Simulation summary

PBE0 predicts that Al3PAs2 (space group P3m1) (at 1 GPa) has a computed E_gap of 2.77 eV.
r2SCAN+D3(BJ) predicts that AsSbSeTe2 (space group R3m) has a computed E_gap of 0.53 eV.
AM05 predicts that Pb3Si3N8 (space group R3) has a computed E_gap of 0.26 eV.
DFT-PBEsol gives In2SbAlN4 (space group #82) (in the unit cell of In2GaAlN4) a computed E_gap of 0.00 eV.
HSE06@PBE predicts that ordered Hf0.5Zr0.5O2 (space group #65) has a computed E_gap of 5.61 eV.
DFT-PBE predicts that EuTiO3 (space group Pm-3m) (+2% uniaxial strain along [110]) has a computed E_gap of 0.00 eV.
optB88-vdW gives cubic perovskite SrCoO3 (under biaxial strain of -0.8% in the (001) plane) a computed E_gap of 0.00 eV.
DFT (LDA) gives BiI3 (space group #162) a computed E_gap of 2.01 eV. As measured, BiI3 (hexagonal, R-3) has a band gap of 1.73 eV (298 K).